DFT results

compound	system	theory	remark	solute segregation energy, referenced to a substitutional site in bulk NiAl (negative values favour segregation) [eV]
Co_Al at the Σ3 (111)[1-10] STGB in CsCl-type NiAl	on an Al site at a distance of 1.8 Å from the grain boundary plane, 1 solute atom per 0.57 nm² of boundary	r2SCAN	not checked against measurements	-0.03